r2SCAN+rVV10 with HSE06 band edges predicts that RuAl(110) on HfO2(210) (polar orthorhombic hafnia structure) has an electron barrier height of 2.65 eV.
r2SCAN+rVV10 predicts that tetragonal PrOI (001)/α-Ge3N4 (10-10) has a W_sep of 0.325 J/m², a shortest distance across the interface of 2.91 Å and an interfacial dipole of -1.03 eV.
r2SCAN+rVV10 predicts that β-WP2 (021)/orthorhombic PdS2 (001) (remark: this method failed a lab check: work of separation) has a W_sep of 0.451 J/m².
r2SCAN+rVV10 predicts that Fm-3m Pd(100) on Pm-3m SrTiO3(100) (remark: this method failed a lab check: work of separation) has a W_sep of 1.87 J/m².
DFT (r2SCAN) gives Zr3Ru deposited on amorphous Al2O3 (remark: a learned potential made the glass; this method failed a lab check: effective work function on HfO₂) an EWF of 3.60 eV.
the RPA on formation and cohesion (on r2SCAN's orbitals) predicts that Zr3Sc5N8 (#166) has a cohesive energy in the random-phase approximation of 6.75 eV atom⁻¹.
r2SCAN+rVV10 with HSE06 band edges gives a film of Ni (001) on LaAlO3 (10−10) (rhombohedral perovskite type) an electron barrier height of 2.08 eV.
r2SCAN+rVV10 gives bcc Ta (110)/monoclinic La2Si2O7 (011) (remark: this method failed a lab check: work of separation) a W_sep of 1.23 J/m².
r2SCAN+rVV10 with HSE06 band edges predicts that P4/nmm WO3(001) on Fd-3m Si(100) has a valence band lineup (WO3 measured from Si) of -1.74 eV and a conduction band lineup (WO3 measured from Si) of -1.19 eV.
DFT (r2SCAN) predicts that ScHf6N8 (Fm-3m) has a total magnetic moment per atom of 0.0 μB per atom.
r2SCAN+rVV10 predicts that hexagonal PtSb (10-10)/orthorhombic Y3GaO6 (110), fit 2 has a shortest distance across the interface of 2.12 Å and an interfacial dipole of 1.15 eV.
r2SCAN+rVV10 predicts that β-PbF2 (110)/cubic GaAs (110) has a W_sep of 0.854 J/m², a shortest distance across the interface of 1.91 Å and an interfacial dipole of -1.43 eV.
r2SCAN+rVV10 gives rhombohedral Y2C (0001)/hexagonal BaAgSb (0001) a shortest distance across the interface of 4.02 Å and an interfacial dipole of 2.43 eV.
r2SCAN+rVV10 with HSE06 band edges gives rhombohedral CdCN2 (01-12) deposited on cubic Si (100) a valence band lineup (CdCN2 measured from Si) of -1.73 eV and a conduction band lineup (CdCN2 measured from Si) of 0.752 eV.
r2SCAN+rVV10 gives I4/mmm Th2N2Te(101) on R-3m Tl2O(0001) a W_sep of 0.456 J/m², a shortest distance across the interface of 3.35 Å and an interfacial dipole of -0.625 eV.
r2SCAN+rVV10 predicts that tetragonal W5Si3 (100)/cubic CaSe (100) (remark: this method failed a lab check: work of separation) has a W_sep of 1.29 J/m².
DFT (r2SCAN) gives osmium disilicide (#64) a bulk modulus B0 of 221 GPa.
r2SCAN+rVV10 with HSE06 band edges predicts that a rhombohedral Zr3O (11-23) contact to zinc-blende ZnTe (100) (remark: this method failed a lab check: a barrier's change between two metals on one substrate) has an electron barrier height of 0.713 eV and a hole barrier height of 1.32 eV.
r2SCAN+rVV10 with HSE06 band edges gives a bilayer with LaOCl on top of PtO2 (remark: this method failed a lab check: barrier for holes) a valence band lineup (PtO2 measured from LaOCl) of -0.181 eV.
r2SCAN+rVV10 with HSE06 band edges gives F-43m BN(100) on I41/amd BaCu2O2(001) a valence band lineup (BN measured from BaCu2O2) of -0.425 eV and a conduction band lineup (BN measured from BaCu2O2) of 2.78 eV.
r2SCAN+rVV10 predicts that rutile IrO2 (100)/tetragonal CuGaS2 (110) (remark: this method failed a lab check: work of separation) has a W_sep of 1.17 J/m².
an optimally tuned hybrid with spin-orbit coupling predicts that chalcopyrite magnesium germanium phosphide has a computed band-gap energy of 2.2 eV. Experiment gives MgGeP2 (sphalerite, F-43m) a band gap of 2.0 eV.
r2SCAN+rVV10 predicts that fcc Rh (110)/orthorhombic CaTiO3 (100) has a shortest distance across the interface of 2.03 Å and an interfacial dipole of 0.355 eV.
r2SCAN+rVV10 with HSE06 band edges gives a RuAl (110) contact to single-layer MoSi2N4 (remark: this method failed a lab check: a barrier's change between two contacts, against spectra) an electron barrier height of 0.624 eV and a hole barrier height of 1.75 eV.